First-principles data

Q: What does r2SCAN+rVV10 on r2SCAN geometries give for one impact of a neutral 50 eV Ar atom on half-monolayer O on Mo(110), (2×1) structure with O in threefold-coordinated hollow sites (incident at 55° from the normal, on a line that passes 1.28 Å from O 1.1 Å above the top and 1.56 Å from Mo at the top, slab at 0 K) (remark: not checked against measurements; one trajectory, not a mean)?
A: The lasting energy change (of the relaxed slab and whatever left it, at rest, over the untouched slab and the free projectile) is 2.35 eV.